Simulation summary

## 1T-TiSe₂ in P-3m1, #164
rev-vdW-DF2 results
density of states N(E) averaged over approximately EF ± 0.4 eV: 0.372 states/eV per atom

## MoWP₃As in Cm, #8, Se on the As site, 25% Se
DFT-PBE results
density of states N(E) averaged over approximately EF ± 0.4 eV: 0.397 states/eV per atom

## TiHf₃N₄ in I4/mmm, #139
WC results
density of states N(E) averaged over approximately EF ± 0.4 eV: 0.369 states/eV per atom

## ZrCl₃ in P6₃/mcm, #193, neutral N at an interstitial site, 24-atom cell
PBE+D3(BJ) results
density of states N(E) averaged over approximately EF ± 0.4 eV: 0.126 states/eV per atom

## IrRu in P4/mmm, #123
r2SCAN+rVV10 results
remark: doubtful
density of states N(E) averaged over approximately EF ± 0.4 eV: 0.883 states/eV per atom
mixing energy relative to Ir and Ru in the Fm-3m structure: -81.62 meV/atom

## Si4GeC3 in P-43m
PW91 results
remark: doubtful
density of states N(E) averaged over approximately EF ± 0.4 eV: 0.114 states/eV per atom

## Mo in Im-3m
WC results
density of states N(E) averaged over approximately EF ± 0.4 eV: 0.674 states/eV per atom

## TaSi₂C₃ in P3m1, #156, neutral Si monovacancy (site 2 of 4), 48-atom cell
DFT-PBEsol results
density of states N(E) averaged over approximately EF ± 0.4 eV: 0.238 states/eV per atom

## Zn3As2P4 in P-43m
DFT-PBE results
density of states N(E) averaged over approximately EF ± 0.4 eV: 0.236 states/eV per atom

## YLa in P3m1, #156, K on the La site (site 1 of 2), 12.5% K
rSCAN results
density of states N(E) averaged over approximately EF ± 0.4 eV: 1.490 states/eV per atom

## ZnMn₃N in Pm-3m, #221
DFT-PBEsol results
density of states N(E) averaged over approximately EF ± 0.4 eV: 0.923 states/eV per atom
degree of spin polarisation around EF: -13.42 %
largest on-site spin moment: 1.293 μ_B
observed: ZnMn3N (tetragonal): ordered moment 0.6 μB (for Mn, Mn III site, below 140 K)

## SnGeTe₃Se, two-dimensional crystal
r2SCAN+D3(BJ) results
density of states N(E) averaged over approximately EF ± 0.4 eV: 0.426 states/eV per atom